Calculated properties

crystal  space group  case  functional  remark  highest-frequency Γ mode without LO–TO splitting [cm-1]
Ga2GeSe  I-42d, No. 122  at 4 GPa  MACE-MPA-0+D3(BJ) (machine-learned potential)  without LO-TO splitting  291
Si3CSn2  Imm2  -1.5% biaxial strain in the (100) plane  PBEsol  without LO-TO splitting  524
PdFe3C  Pm-3m, No. 221  -  HSE06  without LO-TO splitting  734
B5N4P  I-4, No. 82  +0.8% uniaxial strain along [001]  r²SCAN  without LO-TO splitting  1070
Ir2NiCr3Zr6  Cmmm, No. 65  -  SevenNet-0 (machine-learned potential)  without LO-TO splitting  239
PtSnS2Te2  P3m1, No. 156  +2% biaxial strain in the (0001) plane  r²SCAN+D3(BJ)  without LO-TO splitting  287
beta-Nb2C  P-31m, No. 162  -  r²SCAN  without LO-TO splitting  641
KLiTl2O2  Cm  -  r²SCAN  without LO-TO splitting  443